Simulation summary

At the PBEsol level, W-site Al in WP2 (space group Cmc2_1, orthorhombic) (25% Al) shows a density of states within about 0.4 eV of the Fermi energy of 0.290 states/eV per atom.
At the MVS level, the (11-20) surface plane of Y2PtTe (space group R3m, rhombohedral) (10.3 Å film) shows a work function Φ of 3.26 eV.
At the PBE0 level, a neutral Se vacancy (site 1 of 3) in Ga8Se3S5 (space group P1) (32-atom cell) shows a calculated largest energy gap near the Fermi level of 1.599 eV and a calculated HOMO-LUMO gap of 1.599 eV.
At the optB86b-vdW level, Zn12Sb5As3O24 (space group P1) (remark: doubtful: it includes the strain energy of another functional's geometry) shows a formation energy referenced to the P21/c phases of Zn3As2O6 and Zn3Sb2O6 of 2.827 meV atom⁻¹.
According to PET-MAD-S 1.6 (machine-learned potential), the (11-20) surface plane of NaBeP (space group P6_3/mmc, hexagonal) (5.5 Å film) has a surface energy of 1.06 J/m^2.
At the rev-vdW-DF2 level, Se-site Te (3-fold site) in Co4InSe8 (space group I-4m2, tetragonal) (1 in 16) (remark: doubtful: it includes the strain energy of another functional's geometry) shows an energy of substitution of 0.14 eV.
According to rev-vdW-DF2, Ta3C2 (space group R-3m) has a density of states within about 0.4 eV of the Fermi energy of 0.333 states/eV per atom.
At the r²SCAN+rVV10 level, a sheet of SiC (space group R3m) (1 layer) shows a conduction-band effective mass of 0.37 m_0.
At the PBEsol level, the (110) surface plane of TiMnIrGe (space group F-43m, cubic) (4.2 Å film) (remark: doubtful) shows a calculated energy gap of 0.00 eV.
According to r2SCAN, ordered Zn0.25Cd0.75S0.25Te0.75 (space group R3m, rhombohedral) has a mh* (harmonic average over directions) of 0.255 m_0 and a formation energy referenced to the P-43m phases of Cd4STe3 and Zn4STe3 of 7.576 meV atom⁻¹.
At the HSE06 level, the (110) surface plane of WAgCu (space group I4mm, tetragonal) (13.5 Å film) shows a work function Φ of 4.31 eV.
According to r2SCAN, Ta6CoSn2 (space group P31m, trigonal) has a length of lattice vector a of 7.359 Å and a cell length c of 3.446 Å.